DFT results

| Compound | Space group | Theory | Result | observed |
|---|---|---|---|---|
| Zn3O(SO4)2 | P21/m | r²SCAN | theoretical density 3.89 g/cm^3; energy relative to competing phases 6 meV per atom; E_coh 4.13 eV/atom | - |
| ReCs5O6 | C2/m | rev-vdW-DF2 | theoretical density 6.06 g/cm^3; energy relative to competing phases -13 meV per atom | - |
| ordered CuGaTe0.5Se1.5 | C2 | r²SCAN | theoretical density 5.66 g/cm^3; energy relative to competing phases 14 meV per atom; E_coh 3.42 eV/atom | - |
| Li2GeO3 | Cmc21 | r²SCAN | theoretical density 3.53 g/cm^3; energy relative to competing phases 5 meV per atom; E_coh 4.72 eV/atom | density 3.5 g/cm³ (single crystal, 293 K, ultrasonic velocity) |
| HfMn6Sn6 | P6/mmm | r²SCAN | theoretical density 8.34 g/cm^3; energy relative to competing phases 13 meV per atom; E_coh 3.58 eV/atom; total density of states (TDOS) at EF 0.77 per eV per atom | - |
| Hg2ZnS3 | Cc | r2SCAN+rVV10 | theoretical density 6.70 g/cm^3; energy relative to competing phases 35 meV per atom; E_coh 2.52 eV/atom | - |
| wurtzite-stannite Cu2HgGeS4 | Pmn21 | r²SCAN | theoretical density 5.51 g/cm^3; energy relative to competing phases 1 meV per atom; E_coh 3.37 eV/atom | density 5.526 g/cm³ (wurtz-stannite, 300 K, X-ray) |
| IrNdSi3 | I4mm | r²SCAN | theoretical density 7.89 g/cm^3; energy relative to competing phases -39 meV per atom; total density of states (TDOS) at EF 0.27 per eV per atom | - |
| YPo | Fm-3m | r²SCAN | theoretical density 7.78 g/cm^3; energy relative to competing phases 79 meV per atom; E_coh 4.27 eV/atom; total density of states (TDOS) at EF 0.69 per eV per atom | - |
| Pd2Se3 | Pbcn | r2SCAN+rVV10 | theoretical density 7.66 g/cm^3; energy relative to competing phases 46 meV per atom; E_coh 3.70 eV/atom; total density of states (TDOS) at EF 0.48 per eV per atom | - |
| HgZrS2 | R-3m | r2SCAN+rVV10 | theoretical density 5.99 g/cm^3; energy relative to competing phases 36 meV per atom; E_coh 4.51 eV/atom | - |
| WC-type ZrTe | - | r²SCAN | theoretical density 7.49 g/cm^3; energy relative to competing phases -26 meV per atom; E_coh 5.02 eV/atom; total density of states (TDOS) at EF 0.12 per eV per atom | - |